First-principles data

| crystal | space group | theory | average volume per atom [Å³/atom] |
|---|---|---|---|
| tetragonal CsRhF₄ | P4/mbm, tetragonal | r2SCAN+rVV10 | 16.1 |